Simulation summary

- amorphous Ti0.50Si0.50 contact on Si (sample 3) with Sn in place of the Si atom at site 4 in the film (adjacent to 7 Ti and 3 Si): r2SCAN dopant-induced volume change ΔV 8.83 Å3, residual energy following removal of the dopant impurity 0.0028 eV, absolute residual volume change after dopant removal 0.15 Å3
- Si/amorphous Ti0.50Si0.50 interface (sample 7) with P in place of Si at site 2 of layer 2 (neighboring atoms: 1 Ti and 4 Si): HSE06 (VASP, unrelaxed, k points: 2) segregation energy relative to the bulk -0.64 eV, change in n-type Schottky barrier height -0.310 eV
- Ge-site Sb impurity in the amorphous overlayer of the Ti0.50(Si,Ge)0.50/Si0.5Ge0.5 contact (wide sample #4, site #6, neighbors Ti ×5, Ge ×1, Si ×1): r2SCAN dopant-induced volume change ΔV 4.71 Å3, residual energy following removal of the dopant impurity -0.00049 eV, absolute residual volume change after dopant removal 0.086 Å3
- Si jump around site 22 (Si-O-Si bond angles of 142° and 128°) along O-Si⁴⁺-O in Si(110)/SiO2 interface model A: HSE06 energy of formation relative to the atom in the silicon crystal 3.58 eV
- Ge hopping along Si²⁺-O-C(for Si³⁺) at a Si(110)/SiO2 interface, model D (across 12: Si-O-Si 134°): HSE06 energy of formation relative to the atom in the silicon crystal 2.44 eV
- W Σ9(114) GB + V_W (loose site): HSE06 (our DFT code, on a learned potential's structure, coarse mesh) GB segregation energy E_seg per defect -3.82 eV
- Cu Σ7(123) GB with C substituted at its most crowded site: r2SCAN (CP2K, on a learned potential's structure, mesh ang: 28, transmission mesh ang: 130) grain boundary specific resistivity 0.519 fΩ m²
- sample 1 of the contact of amorphous Ti0.50Ge0.50 on germanium with Ge replaced by B at plane 2, site 2 (4 Ge neighbours): HSE06+SOC segregation energy relative to the bulk -0.02 eV, change in n-type Schottky barrier height 0.206 eV